DFT results

When GdFeO3-type TiYO3 is calculated with HSEsol (remark: the highest of several in any direction), the LO phonon frequency at Γ is 700 cm⁻¹.